Computed values

triclinic Pt13B2(-112) surface (space group P-1, #2); RPBE; Ead of H using RPBE: -0.95 eV; Ead of S using RPBE: -0.997 eV; ΔE_H* − ΔE_S* (RPBE): 0.04 eV
tetragonal HfPt12Pb3(001) surface (space group P4/mmm, #123); RPBE; Ead of H using RPBE: -0.51 eV; Ead of S using RPBE: -1.92 eV; ΔE_H* − ΔE_S* (RPBE): 1.41 eV